DFT results

| Crystal | Space group | Case | Functional | Remark | me* [m_e] | expt. |
|---|---|---|---|---|---|---|
| perovskite RbMnF3 | Pm-3m | - | GGA-PBEsol | - | 0.47 | - |
| Mg₂PCl | P3m1 | - | DFT-LDA | - | 0.24 | - |
| BaPbTi₂O₆ | Pm | under biaxial strain of -1% in the (001) plane | GGA-PBE | - | 0.74 | - |
| ZnY₆SiN₈ | Pm | - | GGA-PBE | - | 0.40 | - |
| Ga2AlAs3 | Cm | - | GGA-PBE | - | 0.04 | - |
| HfSi₃C₄ | P3m1 | at 15 GPa | LAK | doubtful | 0.81 | - |
| NaAg₄I₅ | C2/m | - | GGA-PBE | doubtful | 0.34 | - |
| cubic barium titanate | Pm3̄m | - | optB88-vdW | - | 0.59 | BaTiO3 (P4mm): electron mass = 6.5 m_e (n-type) |
| double perovskite Sr₂AlSbO₆ | - | at 5 GPa | PBE+D4 | - | 0.31 | - |
| Ag2SnCl6 | P4/mnc | - | rSCAN | - | 0.47 | - |
| HfO2 | Pca21 | +1% biaxial strain in the (001) plane | GGA-PBEsol | doubtful: the k-points may have missed a band edge, or a crossing of bands | 1.96 | - |
| Pb4S2SeTe | - | sheet | GGA-PBEsol | - | 0.15 | - |
| Mg2YNbO6 | Cc | - | PBE+U | doubtful | 4.45 | - |
| InScN2 | P3m1 | - | DFT-LDA | - | 0.22 | - |
| TiO2(B) | C2/m | +2.4% uniaxial strain along [010] | GGA-PBE | doubtful | 2.34 | unstrained TiO2 (anatase, I41/amd): electron mass = 1 m_e (smallest effective mass, slightly oxygen-deficient) |
| S (sulfur) | P3₁21 | - | GGA-PBEsol | - | 1.39 | - |